Simulation summary

Ca3Pu2TaN6 (calcium plutonium tantalum nitride) [C2/m] | r2SCAN meta-GGA | plutonium site moment 3.93 Bohr magnetons | tantalum site moment 0.08 Bohr magnetons
ZrTaC [P3m1] | r2SCAN meta-GGA | zirconium site moment 0.10 Bohr magnetons | tantalum site moment 0.08 Bohr magnetons
intermetallic MnRh3Al2 [P-3m1] | r2SCAN meta-GGA | manganese site moment 3.87 Bohr magnetons | aluminum site moment -0.03 Bohr magnetons
LaEuAl3O7 [P21] | r2SCAN meta-GGA | europium site moment 6.74 Bohr magnetons
Cr3N2 (chromium nitride) [R-3c] | r2SCAN meta-GGA | nitrogen site moment -0.08 Bohr magnetons
AlV4Se8 [F-43m] | r2SCAN meta-GGA | vanadium site moment 1.28 Bohr magnetons
InCrBr4 (indium chromium bromide) [Cccm] | r2SCAN+U+rVV10 | chromium site moment 3.58 Bohr magnetons
intermetallic FeCo5 [P-62m] | r2SCAN meta-GGA | iron site moment 2.85 Bohr magnetons
Cs2NiCrS4 [Fddd] | r2SCAN+rVV10 | nickel site moment 0.31 Bohr magnetons | chromium site moment -0.40 Bohr magnetons
Cu2(HF)2(HF2)F2 [C2/c] | r2SCAN+U | copper site moment 0.42 Bohr magnetons
La3Co2Ge2 (lanthanum cobalt germanide) [Immm] | r2SCAN meta-GGA | cobalt site moment 1.51 Bohr magnetons | germanium site moment 0.04 Bohr magnetons
Ba2CrPuO6 [Fm-3m] | r2SCAN+U | chromium site moment 2.44 Bohr magnetons | plutonium site moment -2.64 Bohr magnetons
intermetallic NiPd2Cu [P4/mmm] | r2SCAN meta-GGA | nickel site moment 1.04 Bohr magnetons | palladium site moment 0.23 Bohr magnetons
Ba3GdInS6 (barium gadolinium indium sulfide) [R-3c] | r2SCAN+rVV10 | gadolinium site moment 6.97 Bohr magnetons
Sr4MnF10 (strontium manganese fluoride) [I4/m] | r2SCAN+U | manganese site moment 4.48 Bohr magnetons
Ba2CuZnCr2F14 [C2/c] | r2SCAN+U | copper site moment -0.80 Bohr magnetons | chromium site moment 2.39 Bohr magnetons
Fe2Ni5Cu [I4/mmm] | r2SCAN meta-GGA | iron site moment 3.19 Bohr magnetons | copper site moment 0.06 Bohr magnetons
intermetallic Sc3ZrZn4 [P4/mmm] | r2SCAN meta-GGA | zirconium site moment 0.15 Bohr magnetons
Tl2GaTiCl6 [P-1] | r2SCAN+U+rVV10 | titanium site moment 0.83 Bohr magnetons
Y6RhTe5 [C2/m] | r2SCAN+rVV10 | rhodium site moment -0.07 Bohr magnetons
ZnNiSnO(PO4)2 [Pnma] | r2SCAN+U | nickel site moment 1.73 Bohr magnetons
Ba8IrAg2 [C2/m] | r2SCAN+rVV10 | iridium site moment 0.05 Bohr magnetons
FePd8Cu2 [C2/m] | r2SCAN meta-GGA | iron site moment 3.60 Bohr magnetons | copper site moment 0.05 Bohr magnetons
intermetallic NiPt5Cu4 [P4/mmm] | r2SCAN meta-GGA | nickel site moment 1.09 Bohr magnetons